First-principles data

At the r²SCAN level, Ca2ScAlS5 in Cmc21 (at 600 K) shows a lattice contribution to the thermal conductivity of 1.2 W/(m K), a phonon thermal conductivity of the isotopically pure crystal of 1.2 W/(m K), a lattice contribution to the thermal conductivity with 100 nm grains of 1.1 W/(m K), a thermal diffusivity α (lattice only) of 0.61 mm²/s, a volumetric heat capacity at constant volume of 1.91 MJ/(m³ K) and a heat-capacity-weighted anharmonic phonon linewidth as a percentage of frequency of 4.9.